Within BEEF-vdW on rev-vdW-DF2 geometries, an ordered monolayer of the phosphonic acid C10H6F17O3P (R-PO(OH)2 → RPO3H* + ½ H2, R = 1H,1H,2H,2H-perfluorodecyl) on (111) face of bare aluminum (3.63 molecules/nm², 1 per cell) (remark: this kind of calculation missed its lab check; such changes were mostly too negative; a thicker slab binds a little more weakly) is found to have a WF shift vs. uncoated substrate of 0.59 eV. Within BEEF-vdW on rev-vdW-DF2 geometries, an ordered monolayer of the carboxylic acid C7H5F9O2 (R-COOH → RCOO* + ½ H2, R = 1H,1H,2H,2H-perfluorohexyl) on bare Au(111) (2.75 molecules per nm², 1 per cell) (remark: this kind of calculation missed its lab check; such changes were mostly too negative; without the herringbone reconstruction) is found to have a WF shift vs. uncoated substrate of 0.28 eV. An ordered monolayer of the aminosilane C14H16F17NSi (O-H* + R-SiMe2(NMe2) → O-SiMe2R* + HNMe2, R = 1H,1H,2H,2H-perfluorodecyl) on α-quartz SiO2(10-10) with 7.6 vicinal silanols per nm² (2.55 molecules/nm², 2 per cell) was studied in BEEF-vdW on rev-vdW-DF2 geometries (remark: this kind of calculation missed its lab check; such changes were mostly too negative), where its work function shift ΔΦ on coating (vacuum-level step, excluding band bending) equals 0.16 eV. Within BEEF-vdW on rev-vdW-DF2 geometries, an ordered monolayer of the amine C6H7N (R-NH2 → RNH2*, R = phenyl) on (100) face of bare copper (4.51 molecules/nm², 2 per cell) (remark: this kind of calculation missed its lab check; such changes were mostly too negative; not every molecule is bonded to the surface) is found to have a WF shift vs. uncoated substrate of -1.22 eV. Within rev-vdW-DF2, an ordered monolayer of the alcohol C8H18O (R-OH → RO* + H*, R = octyl, H* on a surface anion) on bare rutile TiO2(110) (3.49 molecules per nm², 2 per cell) (remark: this kind of calculation missed its lab check; sensitive to the slab's thickness; such changes were mostly too negative; protons moved, so the layer isn't quite the equation's product) is found to have a work function shift ΔΦ on coating (vacuum-level step, excluding band bending) of -1.65 eV. Within rev-vdW-DF2, an ordered monolayer of the carboxylic acid C7H5F9O2 (R-COOH → RCOO* + ½ H2, R = 1H,1H,2H,2H-perfluorohexyl) on bare RuAl(110) (2.66 molecules per nm², 1 per cell) (remark: this kind of calculation missed its lab check; r2SCAN+rVV10's magnetism here may be an artefact; such changes were mostly too negative) is found to have a WF shift vs. uncoated substrate of -0.78 eV. Within BEEF-vdW on rev-vdW-DF2 geometries, an ordered monolayer of the thiol C11H22S (R-SH → RS* + ½ H2, R = undec-10-enyl) on bare Ta(110) (3.72 molecules per nm², 2 per cell) (remark: this kind of calculation missed its lab check; such changes were mostly too negative) is found to have a WF shift vs. uncoated substrate of -1.81 eV. An ordered monolayer of the sulfonic acid C4H10O3S (R-SO3H → RSO3* + ½ H2, R = butyl) on bare Ni(111) (3.85 molecules per nm², 1 per cell) was studied in BEEF-vdW on rev-vdW-DF2 geometries (remark: this kind of calculation missed its lab check; such changes were mostly too negative), where its WF shift vs. uncoated substrate equals -0.29 eV.